Computed values

| Crystal | Space group | System | Theory | Result |
|---|---|---|---|---|
| AuGaI4 | #12 | at 3 GPa | PBE+D3(BJ) | volume per atom 29.9 Å3/atom |
| Hf2P | #189 | +3% (0001) biaxial strain | r2SCAN meta-GGA | near-Fermi-level density of states (DOS, window half-width ≈ 0.2 eV) 0.863 states/eV per atom; E_strain 22.84 meV per atom; average in-plane stress (tensile positive) 4.941 GPa |
| Ti2N2O | #36 | - | r2SCAN meta-GGA | heat of formation -2.04 eV atom⁻¹ |
| HfSnO4 | #31 | at 2 GPa | DFT (PBE) | me* 0.36 m_e |